First-principles data

According to r2SCAN+rVV10, β-Si3N4(0001) with 6.0 Cl and 6.0 NH per nm² (remark: this level lies at the slab's back; a thin slab's edges, which may be those of its other face) has a vacuum-aligned conduction band minimum of -1.81 eV.
At the r2SCAN+rVV10 level, amorphous SiO2 with 4.1 F per nm² (remark: one small patch, and a learned potential made the glass; the surface is metastable, as it has a lower form; a thin slab's edges, which may be those of its other face) shows a vacuum-aligned conduction band minimum of -2.35 eV.